| Formula | Space group | Method | Result |
|---|---|---|---|
| SrCaHfSnO6 | F-43m | HSE06 | theoretical minimum direct band gap 5.51 eV; theoretical band gap with SOC 5.51 eV; theoretical lowest direct energy gap with spin–orbit effects 5.51 eV |
| Na3Sr2YbSb2As | Amm2 | r²SCAN+rVV10 shifted to the HSE06 gap | refractive index at 589 nm for light polarized along a 2.71; refractive index along the b axis at 589 nm 3.08; RI at 589 nm (along c) 2.96 |
| AuZn5 | Cm | r2SCAN | imaginary part of the dielectric constant due to interband transitions at 0.5 eV 66; imaginary part of the dielectric constant due to interband transitions at 0.75 eV 48; imaginary part of the dielectric constant due to interband transitions at 1 eV 31; imaginary part of the dielectric constant due to interband transitions at 1.25 eV 30; imaginary part of the dielectric constant due to interband transitions at 1.5 eV 35; imaginary part of the dielectric constant due to interband transitions at 2 eV 36 |
| C16H20MnN10O4S2 | P-1 | HSE06 | theoretical minimum direct band gap 3.33 eV |